{"compound": "bare tungsten(110)", "system": "reaction Si(OH)(OtBu)3 → C12H27O4Si* + H* (by C-H scission; Si(OH)(OtBu)3 = tris(tert-butoxy)(hydroxy)silane), lateral cell area: 1.13 nm²", "method": "RPBE//r2SCAN+rVV10", "remark": "not checked against measurements", "ΔE, separated reactants → adsorbed products [eV]": 1.20}
{"compound": "Al→Rh substitution (Al in place of Rh) at the Σ3 (111)[11̄0] symmetric tilt GB in CsCl-structure RhAl", "system": "antisite areal density 1/0.61 nm⁻²", "method": "r²SCAN", "remark": "not checked against measurements; the fracture surfaces are metastable", "embrittling potency per antisite atom in the Rice-Wang model, in the sign convention negative = embrittler and positive = cohesion enhancer, for the most stable site on either fracture surface [eV]": -0.89, "change in work of separation normalized by interface area, antisite atom at its most stable site on either fracture surface [J/m²]": -0.23, "E_seg^FS, antisite from bulk RhAl to its most stable site on either fracture surface (negative = binding) [eV]": -2.69}
{"compound": "amorphous mixed oxide of indium, gallium and zinc in the atomic proportions 1:3:2", "system": "Zn atom (bonded to 4 O at 1.85 to 2.20 Å), no defects, quench #7", "method": "HSE06 on r2SCAN geometries", "remark": "such values missed their lab check; a learned potential made the glass", "⁶⁷Zn NQCC (C_Q) [MHz]": 30.4}
{"compound": "gaseous TiMe2", "method": "ωB97M-V//PBE0-D3(BJ)", "ground-state spin multiplicity": 3}
{"compound": "a free-standing (010) film of 7 cation layers cut from θ (C2/m) Al2O3", "system": "indexed on a 11.8 × 2.9 × 5.6 Å cell, bare", "method": "r2SCAN+rVV10", "remark": "not checked against measurements; it may have no barrier to the lower form; only metastable; the k-mesh can miss a band edge", "electron affinity from the bulk CBM, averaged over both surfaces [eV]": 2.65}
{"compound": "Ge dangling bond (backed by two Si and one Ge) with added F near the interface of SiO2 on relaxed Si0.25Ge0.75(001)", "system": "in the Si₀.₂₅Ge₀.₇₅, 0.9 Å away from interface 1", "method": "r²SCAN", "remark": "one site in one model; shallow levels aren't counted; a lower structure may be missing", "thermodynamically stable charge state for all Fermi levels in the Si₀.₂₅Ge₀.₇₅ gap [e]": 0.00}
{"compound": "sinoite (Si₂N₂O)", "system": "O vacancy neighboring a N-on-O antisite, charge +2, spin 1/2, about Cs symmetry, nucleus: O with 2 Si at 1.61 to 1.63 Å, 5.18 Å from the atom with the most spin, mean of 2 alike", "method": "PBEsol on HSE06 geometries", "isotropic part of the ¹⁷O hyperfine tensor [MHz]": -3.44, "axial component of the ¹⁷O hyperfine tensor, (A∥ − A_iso)/2 [MHz]": -0.78, "¹⁷O quadrupolar coupling constant CQ [MHz]": -4.94, "Voronoi atomic spin population ρ [electrons]": 0.005}
{"compound": "hexagonal Mg₅Hg₃", "space_group": "#193", "system": "r2SCAN lattice parameters and atomic positions", "method": "LAK + Boltzmann transport with a constant relaxation time", "remark": "the same calculation in r2SCAN missed its lab check on Hall coefficients for a constant mean free path", "ordinary Hall coefficient for B ∥ a and ωcτ ≪ 1 at 295 K (RH < 0 for electrons) [×10⁻¹⁰ m³/C]": 4.51, "ordinary Hall resistivity per unit field ρH/B at 295 K for weak B along c (negative for electron-like conduction) [×10⁻¹⁰ m³/C]": 4.54, "ordinary RH at 295 K (low-field limit, directional average, negative if electron-like) [×10⁻¹⁰ m³/C]": 4.52}
{"compound": "a layer of atomic H on the Ru/Si-terminated CsCl-type RuSi(110) surface", "system": "9.6 H atoms/nm²", "method": "RPBE on rescaled rev-vdW-DF2 geometries", "remark": "the same calculation in rev-vdW-DF2 missed its lab check on pure metals", "mean adsorption energy per H atom (H taken from gaseous ½ H2, negative if exothermic) [eV]": -0.04}
{"compound": "amorphous mixed oxide of indium, gallium and zinc in the atomic proportions 10:1:1", "system": "O atom (bonded to 2 In and 1 Ga; 2.70 Å from the defect) at interstitial H (charge +1; as a hydroxyl; nearest metals In at 2.6 Å, In at 2.7 Å, In at 2.7 Å, Ga at 2.9 Å and In at 3.0 Å)", "method": "LAK on r2SCAN geometries", "remark": "such values missed their lab check; a learned potential made the glass", "¹⁷O C_Q [MHz]": 6.09}
{"compound": "InGaZnO₄ (amorphous, low density, 5.53 g/cm³)", "system": "In atom (neighbours O at 2.07, 2.08, 2.14, 2.17, 2.28 and 2.35 Å; nearest metal Zn at 2.90 Å; 3.81 Å from the defect) at interstitial H (charge 0; as H on metal; nearest metals Zn at 1.8 Å, In at 2.2 Å, In at 3.0 Å, Zn at 3.1 Å and Zn at 3.3 Å)", "method": "HSE06 on r2SCAN geometries", "remark": "a learned potential made the glass; the structure isn't a minimum in HSE06; this form is never the stable one in HSE06", "s contribution to the local spin moment in the PAW sphere [electrons]": -0.002, "p component of the local spin magnetization in the PAW sphere [electrons]": -0.001, "d contribution to the atomic spin moment inside the PAW sphere [electrons]": 0.001}
{"compound": "(111) face of bare platinum", "system": "ordered monolayer of the thiol C6H6S (R-SH → RS* + ½ H2, R = phenyl)", "method": "rev-vdW-DF2", "remark": "not checked against measurements; a small difference, which magnifies errors", "reaction energy per additional molecule as coverage goes from 3.75 to 4.28 nm⁻² (negative if favourable) [eV]": -0.5, "reaction energy per additional molecule as coverage goes from 4.28 to 5.00 nm⁻² (negative if favourable) [eV]": -0.8}
{"compound": "the reaction Mo((CH3)3CN)(NH)* → Mo((CH3)3CN)* + NH* on Mo/N-terminated β-Mo2N(001)", "method": "RPBE//rev-vdW-DF2", "remark": "the program warned about an electronic state", "energy barrier for the surface reaction from the adsorbed initial state [eV]": 1.63}
{"compound": "N + Rh system (two neutral atoms in free space)", "system": "lowest potential curve found, separated-atom asymptote set to zero", "method": "scalar-relativistic ωB97M-V", "remark": "not checked against measurements", "V(r = 1 Å) [eV]": 28.85, "V(r = 1.1 Å) [eV]": 13.92, "V(r = 1.2 Å) [eV]": 5.431, "V(r = 1.3 Å) [eV]": 0.734, "V(r = 1.4 Å) [eV]": -1.721, "V(r = 1.5 Å) [eV]": -2.971}
{"compound": "gaseous HfBr2", "method": "r2SCAN-D4//PBE0-D3(BJ)", "singlet–triplet splitting, ET − ES [kJ/mol]": 14.5}
{"compound": "amorphous Ga-Zn oxide (Ga:Zn = 1:2)", "system": "O atom (bonded to 4 Zn; 3.24 Å from the defect) at an O vacancy (charge 0; the missing O was bonded to 1 Ga and 3 Zn; nearest metals Zn at 1.5 Å, Ga at 1.7 Å, Zn at 2.0 Å, Zn at 3.1 Å and Zn at 3.2 Å)", "method": "HSE06 on r2SCAN geometries", "remark": "such values missed their lab check; a learned potential made the glass", "¹⁷O C_Q [MHz]": 1.97}
{"compound": "missing O atom with 2 H atoms added, near the boundary of amorphous Al₂O₃ on amorphous InGa₃Zn₂O₈", "system": "0.3 Å deep in a-InGa₃Zn₂O₈, measured from interface 1", "method": "TASK", "remark": "one site in one model; shallow levels aren't counted; the passivant doesn't stay bonded at the defect; a nearby site is lower; a lower state of another sort isn't counted; includes a wider rearrangement of the stack; its depth differs with its charge", "preferred charge state for a Fermi level at the valence band top of amorphous InGa₃Zn₂O₈ [e]": 4, "stable charge state with the Fermi level at the conduction band minimum of a-InGa₃Zn₂O₈ [e]": 0.00}
{"compound": "amorphous mixed oxide of indium, gallium and zinc in the atomic proportions 4:1:1", "system": "In atom (neighbours O at 2.02, 2.11 and 2.21 Å; H at 1.75 Å; nearest metal In at 3.19 Å; 1.75 Å from the defect) at an O vacancy holding one H (charge -1; as H on metal; the missing O was bonded to 3 In and 1 Ga; nearest metals In at 2.2 Å, In at 2.2 Å, Ga at 2.6 Å, In at 2.9 Å and In at 3.0 Å)", "method": "LAK ΔSCF on r2SCAN geometries", "remark": "not checked against measurements; a learned potential made the glass; metals trap two of the electrons, and in HSE06 such forms are almost never as stable as charge +1; includes a lasting rearrangement of the glass; without the cell's charged background, about 0.2 eV higher per unit of positive charge", "In 3d binding energy relative to the average for indium in the defect-free film [eV]": 0.22}
{"compound": "hexagonal MoP", "space_group": "#187", "system": "substrate-free layer, 1.75 nm thick, parallel to the (0001) plane, 11 atomic layers thick, P-terminated top and bottom, current in the [112̄0] direction at 300 K", "method": "r²SCAN", "remark": "not checked against measurements", "ballistic Landauer conductance per unit width at μ − EF = -0.2 eV [G₀/nm]": 8.69, "ballistic Landauer conductance per unit width at μ − EF = -0.1 eV [G₀/nm]": 9.19, "ballistic Landauer conductance per unit width at μ − EF = +0.1 eV [G₀/nm]": 13.7, "ballistic Landauer conductance per unit width at μ − EF = +0.2 eV [G₀/nm]": 13.6}
{"compound": "HCl adsorbed on a bare CoSi₂(111) slab with a Si-Co-Si surface trilayer", "system": "undissociated, 0.91 molecules/nm²", "method": "r2SCAN+rVV10", "remark": "not checked against measurements", "E_ads (negative for stable adsorption) [eV]": -0.21}
{"compound": "orthorhombic NiSi", "space_group": "#62", "system": "Ni excess of 0.2 at.%", "method": "PBEsol + dilute-defect thermodynamics", "remark": "the same calculation in r2SCAN missed its lab check on diffusion in compounds", "Ea^eff (V_Si, a axis, 300 °C), formation + migration [eV]": 2.30, "Q_eff for a-axis diffusion via divacancies at 300 °C, E_f + Em [eV]": 3.60, "effective activation energy for Ni interstitial-mediated diffusion along the a axis at 300 °C (formation + migration) [eV]": 2.50, "effective activation energy for Si interstitial-mediated diffusion along the a axis at 300 °C (formation + migration) [eV]": 5.40}
{"compound": "breakdown of CH₃CO already adsorbed on cobalt (0001) into CH₃* and CO*", "method": "r2SCAN+rVV10//rev-vdW-DF2", "remark": "not checked against measurements", "reaction energy for separately adsorbed reactants and products [eV]": -0.47}
{"compound": "gaseous SnCl3(NSi2H6)", "system": "name: trichloro(disilylamido)tin", "method": "ωB97M-V//ωB97X-D3(BJ)", "N 2p contribution to the hole orbital after ionisation without geometry relaxation [%]": 66, "H 1s contribution to the hole orbital after ionisation without geometry relaxation [%]": 26, "root-mean-square (RMS) radius of the orbital from which the electron is removed in vertical ionization [Å]": 1.9}
{"compound": "wurtzite GaN", "space_group": "P63mc", "system": "As on Ga's site, neutral, 1e20 defects/cm³, averaged over directions", "method": "PBEsol (partly with r2SCAN force constants) + T-matrix and Boltzmann transport", "remark": "the same calculation in r2SCAN missed its lab check", "drop in κ_lat at T = 300 K [%]": 55, "300 K thermal resistivity rise due to defects [m K/kW]": 5.4}